Computed values

formula  symmetry  system  functional  remark  refractive index difference ne − no
KNa₄CuO₂Se  #123  -1.5% [001] uniaxial strain  PBEsol  doubtful: two programs disagree under PBEsol  0.037